## Fe4MnTi3 in P4/mmm, No. 123
DFT (r2SCAN) results
ε2^inter(3 eV): 20
ε2^inter(5 eV): 7.7

## GaGePt2Sr in P4/nmm, No. 129
DFT (r2SCAN) results
ε2^inter(0.5 eV): 70
ε2^inter(0.75 eV): 45
ε2^inter(1 eV): 39
ε2^inter(1.25 eV): 28
ε2^inter(1.5 eV): 25
ε2^inter(2 eV): 14

## Ba2MgSn7 in P-4m2
DFT (r2SCAN) results
ε2^inter(0.5 eV): 53
ε2^inter(0.75 eV): 38
ε2^inter(1 eV): 40
ε2^inter(1.25 eV): 32
ε2^inter(1.5 eV): 28
ε2^inter(2 eV): 26

## anti-post-perovskite NPV3
DFT (r2SCAN) results
ε2^inter(0.5 eV): 101
ε2^inter(0.75 eV): 75
ε2^inter(1 eV): 61
ε2^inter(1.25 eV): 35
ε2^inter(1.5 eV): 33
ε2^inter(2 eV): 25

## CuNiY2 in Amm2, No. 38
DFT (r2SCAN) results
ε2^inter(3 eV): 9.4
ε2^inter(5 eV): 4.9

## Ag3Ca2MgSn4 in P-4m2, No. 115
DFT (r2SCAN) results
ε2^inter(3 eV): 14
ε2^inter(5 eV): 4.9

## Au3CaGa2 in P6_3/mmc, No. 194
DFT (r2SCAN) results
ε2^inter(0.5 eV): 82
ε2^inter(0.75 eV): 39
ε2^inter(1 eV): 26
ε2^inter(1.25 eV): 27
ε2^inter(1.5 eV): 27
ε2^inter(2 eV): 21

## AuNiO2 in R-3m, No. 166
r²SCAN+U results
ε2^inter(3 eV): 5.0
ε2^inter(5 eV): 8.3

## CrNiPd2 in P4/mmm, No. 123
DFT (r2SCAN) results
ε2^inter(0.5 eV): 110
ε2^inter(0.75 eV): 54
ε2^inter(1 eV): 34
ε2^inter(1.25 eV): 24
ε2^inter(1.5 eV): 18
ε2^inter(2 eV): 15

## As3CuPt4Sr2 in P-4m2, No. 115
DFT (r2SCAN) results
ε2^inter(3 eV): 10
ε2^inter(5 eV): 5.5

## AgAu4Cu5 in Pmmm, No. 47
DFT (r2SCAN) results
ε2^inter(3 eV): 6.7
ε2^inter(5 eV): 4.7

## Rh6ScTi in P4/mmm, No. 123
DFT (r2SCAN) results
ε2^inter(3 eV): 24
ε2^inter(5 eV): 8.5

## AlAu4Ca2Si3 in P-4m2, No. 115
DFT (r2SCAN) results
ε2^inter(0.5 eV): 40
ε2^inter(0.75 eV): 27
ε2^inter(1 eV): 19
ε2^inter(1.25 eV): 15
ε2^inter(1.5 eV): 12
ε2^inter(2 eV): 10

## ZnGaSn2 in R3m
DFT (r2SCAN) results
ε2^inter(3 eV): 17
ε2^inter(5 eV): 3.3

## Ta2NbRu in Fm-3m
DFT (r2SCAN) results
ε2^inter(3 eV): 21
ε2^inter(5 eV): 15

## C5Hf5Nb in C2/m, No. 12
DFT (r2SCAN) results
ε2^inter(3 eV): 12
ε2^inter(5 eV): 9.4